Calculated properties

Q: What does MS2 give for fluorite-type PtSn2?
A: The electronic DOS in a window of about ±0.2 eV centered on the Fermi energy is 0.317 states/eV per atom and the mean Fermi velocity ⟨vF⟩ is 9.007 10⁵ m/s.

Q: What does LDA give for TaMoS2Se2 (P-6m2) (-1.5% biaxial strain in the (0001) plane) (remark: doubtful: the average over energy may be far from the value at the Fermi level itself, and can even change the other way)?
A: The electronic DOS in a window of about ±0.2 eV centered on the Fermi energy is 0.516 states/eV per atom.

Q: What does PBE give for NbPtS2Se2 (P2/m) (on the lattice of VPtS2Se2)?
A: The electronic DOS in a window of about ±0.2 eV centered on the Fermi energy is 0.651 states/eV per atom.

Q: What does PBEsol+D3(BJ) give for C6Sn (P6/mmm, No. 191)?
A: The electronic DOS in a window of about ±0.2 eV centered on the Fermi energy is 0.249 states/eV per atom.

Q: What does PBEsol give for PbSi3Sn6 (Cm, No. 8) (ε = -4.5% along [100], all other strain components zero)?
A: The electronic DOS in a window of about ±0.2 eV centered on the Fermi energy is 0.050 states/eV per atom, the energy relative to the unstrained structure is 19.19 meV atom⁻¹ and the σ_uniaxial (tensile > 0) is -4.603 GPa.

Q: What does PBE give for a 2D sheet of O2Ta?
A: The electronic DOS in a window of about ±0.2 eV centered on the Fermi energy is 0.852 states/eV per atom.

Task: estimate the PBEsol result for rock-salt OV (in the unit cell of VN).
Answer: electronic DOS in a window of about ±0.2 eV centered on the Fermi energy 1.083 states/eV per atom, mean Fermi velocity ⟨vF⟩ 4.702 10⁵ m/s and largest single-site spin moment (m_max) 0.001 μ_B

Q: What does PBEsol+SOC give for AgW (Cmmm, No. 65) (remark: doubtful)?
A: The electronic DOS in a window of about ±0.2 eV centered on the Fermi energy is 0.638 states/eV per atom and the mean Fermi velocity ⟨vF⟩ is 5.379 10⁵ m/s.

Task: estimate the PBE result for Li2Au (R3m).
Answer: electronic DOS in a window of about ±0.2 eV centered on the Fermi energy 0.348 states/eV per atom and mean Fermi velocity ⟨vF⟩ 8.367 10⁵ m/s

Q: What does RPBE give for Ag3BaGa4 (P4/mmm, No. 123) (in the unit cell of BaCu3Ga4)?
A: The electronic DOS in a window of about ±0.2 eV centered on the Fermi energy is 0.412 states/eV per atom.

Q: What does WC give for TiMoN2 (P-3m1) (remark: doubtful)?
A: The electronic DOS in a window of about ±0.2 eV centered on the Fermi energy is 0.257 states/eV per atom.

Task: estimate the PBE result for AsRu2S (Pmm2, No. 25).
Answer: electronic DOS in a window of about ±0.2 eV centered on the Fermi energy 0.501 states/eV per atom and mean Fermi velocity ⟨vF⟩ 3.684 10⁵ m/s

Q: What does LAK give for NiAs-type MnSb (P6_3/mmc, No. 194)?
A: The electronic DOS in a window of about ±0.2 eV centered on the Fermi energy is 0.393 states/eV per atom, the electron spin polarization in an energy window around EF is 5.12 % and the largest single-site spin moment (m_max) is 3.707 μ_B.
When it is measured, the ordered moment is 3.3 μB (powder, for Mn, 293 K, form factor extrapolated to H = 0, neutron diffraction).

Task: estimate the LDA result for NiAs-type ScTe (under biaxial strain of +2% in the (0001) plane).
Answer: electronic DOS in a window of about ±0.2 eV centered on the Fermi energy 0.778 states/eV per atom

Task: estimate the LDA result for TaW (Cmmm, No. 65).
Answer: electronic DOS in a window of about ±0.2 eV centered on the Fermi energy 0.670 states/eV per atom and mean Fermi velocity ⟨vF⟩ 6.993 10⁵ m/s

Q: What does PBEsol give for AlAsBSb (Pmm2, No. 25) (+0.5% strain applied along the [010] axis)?
A: The electronic DOS in a window of about ±0.2 eV centered on the Fermi energy is 0.068 states/eV per atom, the energy relative to the unstrained structure is 0.199 meV atom⁻¹ and the σ_uniaxial (tensile > 0) is 0.699 GPa.

Q: What does PBEsol give for CdPtAs2 (R3m)?
A: The electronic DOS in a window of about ±0.2 eV centered on the Fermi energy is 0.535 states/eV per atom and the mean Fermi velocity ⟨vF⟩ is 5.937 10⁵ m/s.

Task: estimate the PBE result for Cl2P2TaY (R-3m, No. 166) (external pressure of 6 GPa).
Answer: electronic DOS in a window of about ±0.2 eV centered on the Fermi energy 0.487 states/eV per atom

Q: What does r²SCAN give for BaCd4La (F-43m)?
A: The electronic DOS in a window of about ±0.2 eV centered on the Fermi energy is 0.619 states/eV per atom.

Task: estimate the LDA result for ordered Ga0.25Al0.75Sb (Pmm2, No. 25) (external pressure of 8 GPa) (remark: doubtful: the k-mesh, or the interpolation on it, may be too coarse).
Answer: electronic DOS in a window of about ±0.2 eV centered on the Fermi energy 0.440 states/eV per atom

Q: What does PBEsol give for Co6TaW (P-6m2, No. 187) (spin polarization neglected)?
A: The electronic DOS in a window of about ±0.2 eV centered on the Fermi energy is 0.967 states/eV per atom and the relative energy (reference: run with ferromagnetic initial moments) is 0.00 meV per Co atom.

Task: estimate the revPBE result for Al4Sr (I4/mmm, No. 139) ((110) in-plane biaxial strain of +3%, no out-of-plane cell relaxation).
Answer: electronic DOS in a window of about ±0.2 eV centered on the Fermi energy 0.277 states/eV per atom

Task: estimate the TPSS result for ordered Hf0.5Zr0.5N (P-6m2, No. 187) (under biaxial strain of +1.6% in the (0001) plane).
Answer: electronic DOS in a window of about ±0.2 eV centered on the Fermi energy 0.242 states/eV per atom

Q: What does AM05 give for IrCuAl (F-43m)?
A: The electronic DOS in a window of about ±0.2 eV centered on the Fermi energy is 0.452 states/eV per atom and the mean Fermi velocity ⟨vF⟩ is 4.954 10⁵ m/s.